compound, case, method, remark, "Eth (thermochemical, 0 K) [eV]"
gas-phase dissociative electron attachment e⁻ + tBuCHO → tBu⁻ + HCO, "parent molecule: 2,2-dimethylpropanal", r2SCAN-D4//ωB97X-D3(BJ), not checked against measurements, 3.30
the gas-phase dissociative electron attachment e⁻ + SiMe2(CF3) → SiMe(CF3) + CH3⁻, -, ωB97M-V//ωB97X-D3(BJ), not checked against measurements, 2.54